- Rb2MoAs2O9 (space group P-1, No. 2): r2SCAN meta-GGA atomic volume 17 Å³/atom
- La6GeAs2Te3 (space group C2/m, No. 12): r²SCAN+rVV10 size of the As NMR quadrupolar coupling CQ 8.04 MHz, frequency of the uppermost As NQR line 4.12 MHz